Calculated properties

Task: estimate the PBEsol on HSE06 geometries result for a Ge–Mn defect pair (Ge_Ga–Mn_Ga) in alpha-GaN (charge +1, spin 2, about C1 symmetry, nucleus: Ga with 4 N at 1.94 to 1.97 Å, 3.18 Å from the atom with the most spin) (remark: the isotropic part lacks core polarization).
Answer: Fermi contact term for ⁶⁹Ga 21.1 MHz and b(⁶⁹Ga) (axial hf term, A∥ = a + 2b) 1.51 MHz

Task: estimate the DD-PBE0 on HSE06 geometries result for a S–S defect pair (S_O–S_O) in beta-Ga2O3 (charge +1, spin 1/2, on the O site with 3 Ga at a mean 1.91 Å and the O site with 3 Ga at a mean 1.91 Å, about Ci symmetry, nucleus: Ga with 3 O at 1.81 to 1.83 Å and 1 S at 2.22 Å, 2.22 Å from the atom with the most spin, mean of 2 alike) (remark: this charge is never the stable one; the isotropic part lacks core polarization).
Answer: Fermi contact term for ⁶⁹Ga -27.3 MHz and b(⁶⁹Ga) (axial hf term, A∥ = a + 2b) -1.37 MHz

Task: estimate the PBEsol on HSE06 geometries result for Ti substituting for Ga (Ti_Ga) in ZB GaAs (charge 0, spin 1/2, about D2d symmetry, nucleus: Ga with 4 As at 2.45 to 2.46 Å, 4.04 Å from the atom with the most spin, mean of 8 alike) (remark: a mean over unlike nuclei or directions; another electronic state than HSE06's; the isotropic part lacks core polarization).
Answer: Fermi contact term for ⁶⁹Ga 59.3 MHz and b(⁶⁹Ga) (axial hf term, A∥ = a + 2b) 0.74 MHz

Q: What does DD-PBE0 on HSE06 geometries give for a Ga–Sc defect pair (Ga_Hf–Sc_Hf) in ordered Hf0.5Zr0.5O2 in Pc, #7 (polar orthorhombic phase, Hf and Zr in alternate (001) planes, charge -1, spin 1/2, about C1 symmetry, nucleus: Ga with 6 O at 1.98 to 2.06 Å, part of the defect, 2.0 Å from the atom with the most spin) (remark: this charge is never the stable one; the isotropic part lacks core polarization)?
A: The Fermi contact term for ⁶⁹Ga is -91.8 MHz and the b(⁶⁹Ga) (axial hf term, A∥ = a + 2b) is 0.92 MHz.

Q: What does PBEsol on HSE06 geometries give for a N–S defect pair (N_P–S_P) in zinc-blende GaP in F-43m, #216 (charge 0, spin 1/2, about Cs symmetry, nucleus: Ga with 1 N at 2.03 Å and 3 P at 2.39 to 2.42 Å, 3.28 Å from the atom with the most spin, mean of 2 alike) (remark: this charge is never the stable one; rough, as it's sensitive to the k-mesh; the isotropic part lacks core polarization)?
A: The Fermi contact term for ⁶⁹Ga is 102 MHz and the b(⁶⁹Ga) (axial hf term, A∥ = a + 2b) is 3.90 MHz.

Q: What does DD-PBE0 on HSE06 geometries give for Cl on O's site next to Ga on Zr's site in monoclinic ZrO2 in P21/c (charge +1, spin 1/2, on the O site with 3 Zr at a mean 2.09 Å, about C1 symmetry, nucleus: Ga with 4 O at 1.89 to 2.07 Å and 1 Cl at 2.34 Å, part of the defect, 2.57 Å from the atom with the most spin) (remark: this charge is never the stable one; the isotropic part lacks core polarization)?
A: The Fermi contact term for ⁶⁹Ga is -26.9 MHz and the b(⁶⁹Ga) (axial hf term, A∥ = a + 2b) is 0.70 MHz.

Task: estimate the r2SCAN on HSE06 geometries result for W substituting for Ga (W_Ga) in InGaZnO4 in P2/m, #10 (Ga and Zn ordered in rows, charge +1, spin 1, about Cs symmetry, nucleus: Ga with 5 O at 1.86 to 2.17 Å, 3.36 Å from the atom with the most spin, mean of 2 alike) (remark: the isotropic part lacks core polarization; in a test radical the isotropic part was over 25% off the all-electron value).
Answer: Fermi contact term for ⁶⁹Ga 27.0 MHz and b(⁶⁹Ga) (axial hf term, A∥ = a + 2b) 0.62 MHz

Q: What does PBEsol on HSE06 geometries give for a Ga–vacancy defect pair (Ga_Si–v_C) in 4H-SiC (4H polytype, charge 0, spin 1/2, on the hexagonal site of Si and the quasi-cubic site of C, about Cs symmetry, nucleus: Ga with 3 C at 1.98 to 2.00 Å, part of the defect, 3.11 Å from the atom with the most spin) (remark: rough, as it's sensitive to the k-mesh; the isotropic part lacks core polarization)?
A: The Fermi contact term for ⁶⁹Ga is -29.3 MHz and the b(⁶⁹Ga) (axial hf term, A∥ = a + 2b) is -2.09 MHz.